DFT results

InGaZnO4 in the amorphous state, O atom (neighbours Ga at 1.85 Å (which has 5 O), Ga at 1.86 Å (4 O), Zn at 2.11 Å (5 O)), quenched structure 3, no defects, broadening of 1 eV, energy axis shifted so the ZnO peak matches experiment | r2SCAN with half a core hole (remark: such values missed their lab check; a learned potential made the glass) | photon energy at which the O K-edge absorption cross section first reaches 0.25 Mb 532.33 eV | O K-edge XAS centroid (528–548 eV) 538.79 eV | position of the 1st of 2 absorption peaks at the O K edge 534.7 eV | position of the 2nd of 2 oxygen K-edge absorption peaks 537.8 eV